DFT results

At the r2SCAN+rVV10 level, MgSnN2 (magnesium tin nitride) in I-42d, #122 shows a formation energy of -0.54 eV/atom.
At the r2SCAN+rVV10 level, Al2GaCa3KGe3O14 in Cm, #8 shows a theoretical band gap of 3.78 eV.
At the DD-r2SCANH with spin-orbit coupling level, Ga2CdSiP4 in I-42m, #121 shows a theoretical band gap of 2.21 eV.
At the HSE06 hybrid DFT level, Hf4Cr3Ag2Si3O24 in P1, #1 shows a theoretical least direct gap of 1.74 eV.
At the Boltzmann equation in PET-MAD, on a structure that the potential relaxed and DFT didn't level, HgAs2O6 in P-31m, #162 (temperature: 300, grain: 50) shows a mean lattice thermal conductivity in grains of 50 nm at 300 K by the Boltzmann equation in a learned potential of 6.06 W/(m K).
According to r2SCAN meta-GGA, double perovskite MgLa2GeO6 has a density of 6.66 g/cm³, an energy above competing phases of -22 meV/atom and a cohesive energy of 6.17 eV/atom.
According to r2SCAN meta-GGA, MgCu4Sn in F-43m has a formation energy of -0.12 eV/atom.
According to r2SCAN+rVV10, ordered GeSb0.5As1.5 in Pmc2_1, #26 has a density of 5.41 g/cm³, an energy above competing phases of -3 meV/atom and a cohesive energy of 3.40 eV/atom.
At the r2SCAN+rVV10 level, delafossite CuInO2 in R-3m shows a formation energy of -1.36 eV/atom.
According to HSE06 hybrid DFT, Al2AcLaO6 in P4/mmm, #123 has a net magnetic moment of 0.00 μB/atom.
At the G0W0 from r2SCAN (with r2SCAN's spin-orbit coupling added) level, MgGa2S4 (magnesium gallium sulfide) in R-3m, #166 shows a theoretical least direct gap by G0W0 with spin-orbit coupling of 2.99 eV and a theoretical excess of the least direct gap over the band gap by G0W0 with spin-orbit coupling of 0.00 eV.
According to r2SCAN meta-GGA, BaSiC in P2, #3 has a net magnetic moment of 0.00 μB/atom.
At the r2SCAN meta-GGA level, Sc6SbS4 in Cmcm, #63 shows a volume of 19.4 Å³/atom.
At the r2SCAN, with independent particles level, CuTaSi in I4/mmm, #139 shows a film's extinction coefficient k at 193 nm of 2.17, a film's refractive index n at 193 nm of 1.99 and a thickness for an optical density of 3 at 193 nm of 49 nm.
At the Boltzmann equation in the hybrid HSE06, with Al's mass set to 69.7 level, Ti2AlAsO8 in C222, #21 (temperature: 300, mass of: Al, mass: 69.7) shows a share of the lattice thermal conductivity that is tunnelling between modes at 300 K by the Boltzmann equation in HSE06, with one element's mass changed of 2.76 %, a share of the heat-carrying phonons' scattering that is by four-phonon collisions at 300 K by the Boltzmann equation in HSE06, with one element's mass changed of 4.2 %, a free path beyond which half of the heat is carried at 300 K by the Boltzmann equation in HSE06, with one element's mass changed of 57.8 nm, a lattice thermal conductivity along a at 300 K by the Boltzmann equation in HSE06, with one element's mass changed of 16.19 W/(m K), a lattice thermal conductivity along b at 300 K by the Boltzmann equation in HSE06, with one element's mass changed of 16.10 W/(m K) and a lattice thermal conductivity along c at 300 K by the Boltzmann equation in HSE06, with one element's mass changed of 16.99 W/(m K).
According to r2SCAN meta-GGA, TiAlLaSrO6 in F-43m, #216 (remark: the crystal is unstable) has an energy given off in reacting with ice of 0.18 eV per molecule.
At the r2SCAN meta-GGA level, Mg5SnO10B2 in P2/m, #10 shows a formation energy of -2.71 eV/atom.
At the r2SCAN meta-GGA level, the (110) surface plane of FeSc in Pm-3m, #221 shows a work function of 3.65 eV.
According to DFT (PBEsol), YZrFe4 in F-43m has a mean spin polarisation of a current that phonons alone scatter of -1 %, a largest spin polarisation along any direction of a current that phonons alone scatter of 1 %, a size of the mean spin polarisation of a current that phonons alone scatter of 1 % and a phonon-limited resistivity at 300 K along the best direction of 20.06 μΩ cm.
At the r2SCAN meta-GGA level, NaSr6Mg23 in Fm-3m shows a net magnetic moment of 0.00 μB/atom.
According to r2SCAN meta-GGA, AlOF (aluminum fluoride oxide) in Cmmm, #65 has a net magnetic moment of 0.00 μB/atom.
According to DFT (PBEsol), In2Au3Pr in P-3m1, #164 has a bulk modulus of 92 GPa.
At the DFT (PBEsol) level, Zn9Cu6Mg2Ca2 in R-3m, #166 shows a phonon-limited resistivity at 300 K of 12.6 μΩ cm.
According to r2SCAN+rVV10, BaLiTe2 in P4/nmm, #129 has a highest plasma frequency of any direction of 5.26 eV, a plasma frequency along a of 5.26 eV, a plasma frequency along b of 5.26 eV, a root-mean-square Fermi velocity of 13.65 10⁵ m/s, a resistivity times mean free path of 36.3 10⁻¹⁶ Ω m² and a resistivity times mean free path, along the best axis of 24.3 10⁻¹⁶ Ω m².